r2SCAN predicts that a carbon vacancy paired with boron replacing carbon in 4H-carborundum (both defects at cubic (k) sites of the C sublattice, net magnetic moment 0 μB when the charge is +1 and 1 μB when it is 0) (remark: from an extrapolated curve; such barriers missed their lab check, and real ones can be far lower) has a classical capture barrier from the configuration-coordinate curves (electron capture at charge +1) of 0.19 eV.